Compound  Symmetry  System  Functional  Remark  Result
(110) surface of zinc blende (F-43m) AlN  -  with water at a chemical potential of -1.5 eV from a free molecule's energy at 0 K, lowest termination found  r2SCAN+rVV10  this method missed its lab check  surface energy 0.61 J/m²
L12 ZrPt3  Pm-3m  -  PBEsol + Boltzmann transport with electron-phonon scattering  the same calculation in r2SCAN missed its lab check on Hall coefficients for a constant mean free path  low-field Hall coefficient R0 at T = 295 K 39.4 ×10⁻¹⁰ m³/C; phonon-limited Hall mobility μH at 295 K 390 cm²/(V s)
am-InGaZnO4  -  In atom (bonded to 5 O; 2.76 Å from the defect) at interstitial H (charge +1; as a hydroxyl; nearest metals Zn at 2.3 Å, Zn at 2.5 Å, In at 2.5 Å, In at 2.6 Å and In at 2.8 Å)  r2SCAN  such values missed their lab check, which had only other elements; a learned potential made the glass; the sign means little, as η is near 1  ¹¹⁵In C_Q 239 MHz; EFG tensor asymmetry 0.90
α-cristobalite SiO2(101) with 4.9 single silanols per nm²  -  etch step (*O)3Si(CH3) + HF(g) → (*O)3SiF + CH4(g) (HF replacing CH3), 1.63 nm² cell  r2SCAN+rVV10  this method missed its lab check on barriers  activation energy Ea with respect to the adsorbed reactant state 2.10 eV; transition-state energy relative to the separated reactants 1.47 eV; Ea,rev (from adsorbed products) 2.96 eV
gaseous CBrI  -  name: bromoiodomethylene  B2GP-PLYP-D3(BJ)//ωB97X-D3(BJ)  -  vertical ionization potential 8.97 eV; adiabatic ionisation energy 8.30 eV
gas-phase dissociation TaCl(OEt) → TaCl + OEt  -  -  B2GP-PLYP-D3(BJ)//ωB97X-D3(BJ)  not checked against measurements; a ground state's spin is unsure; spin-contaminated; a structure keeps a stray imaginary mode  ΔE_diss(0 K) 5.60 eV
single Pd atom on freestanding 1T-ZrS2 monolayer with two S vacancies at nearest sites on opposite faces  -  -  HSE06+rVV10 on r2SCAN+rVV10 geometries  not checked against measurements; the empty opening is metastable  barrier to cross the sheet from its landing position 1.06 eV
rutile SnO2  -  nearest-neighbor Sb_Sn–In_Sn pair, charge 0, atom: Sb with 6 O at 1.96 to 2.01 Å, part of the defect  r2SCAN  -  ground-state Bader charge of Sb 3.06 e
BH2N(C(CH3)(NCH3))(CH3) on Ru(10-11)  -  -  detailed balance with unit sticking on rev-vdW-DF2  this method missed its lab check on binding energies  log10 of the rate constant for desorption in s⁻¹ at 200 °C -20.2; log10 of the rate constant for desorption in s⁻¹ at 300 °C -13.1; log10 of the rate constant for desorption in s⁻¹ at 400 °C -8.1
hydroxylated monoclinic ZrO2(-111), with 2.3 terminal OH, 2.3 bridging OH and 2.3 H2O per nm²  -  band of the free O-H stretch of hydrogen-bonded OH2 bonded to Zr (3 modes per cell), 1.3 nm² cell  PBEsol  -  avg. bond length (stretching bonds) 0.978 Å
Ru_3 on TiN(111):O, with O in all sites of the next N layer  -  unreacted with the surface  RPBE  the same calculation in r2SCAN+rVV10 missed its lab check; its magnetic state differs between methods; an idealized termination  energy of the heaped or upright form less the flat-lying form -0.32 eV
H3O⁺-assisted hydrolysis of SiF3–OSi(OH)2F (a cluster mimicking SiO2) at the Si–O bond in water  -  3 further explicit waters, etchant at 1 mol/L, an alternative to the lowest path found, associative path  ωB97M-V/SMD//B3LYP-D4  this method missed its lab check; probably too high, as the hydronium must stay beside the bond  free energy of activation ΔG_act (25 °C, max. rise from reactants or any prior minimum) 71.8 kJ mol⁻¹
gas-phase dissociation InMe2(Me-amd) → InMe2 + Me-amd  -  Me-amd: N,N'-dimethylacetamidinato  B2GP-PLYP-D3(BJ)//ωB97X-D3(BJ)  not checked against measurements  ΔE_diss(0 K) 3.78 eV
gaseous ZnH(NiPr2)  -  name: (diisopropylamido)hydridozinc  ωB97M-V//ωB97X-D3(BJ)  -  N 2p weight in the hole orbital created by vertical ionization 76 %; C 2p weight in the hole orbital created by vertical ionization 10 %; H 1s weight in the hole orbital created by vertical ionization 8 %; hole-orbital weight outside the occupied free-atom shells (vertical ionization) 4 %; rms radius of the hole orbital for vertical ionization 1.6 Å
the gas-phase dissociative electron attachment e⁻ + Pt(CO)2(SMe2) → Pt(CO)2⁻ + Me2S  -  -  r2SCAN-D4//ωB97X-D3(BJ)  not checked against measurements  thermodynamic energy threshold E_thr at 0 K -0.28 eV
hexagonal La2O3  -  Pd_La defect  HSE06  less sure for a partly filled d or f shell; r2SCAN misplaces the host's 4f levels; the host's gap may be too narrow  transition level (-1/-3) above Ev 3.23 eV; transition level (-1/-3) below Ec 2.04 eV